Computed values

crystal	system	functional	remark	removal energy (at the easiest site found, with any ligands taken from the surface) [eV]
4H-SiC(0001) with each top Si singly capped by H, 1.0 H per nm² of which are replaced by I	removal of one surface atom as SiI(g), 0.98 nm² cell	r2SCAN+rVV10	not checked against measurements; an upper bound; on the hexagonally stacked one of this polytype's two terraces	9.32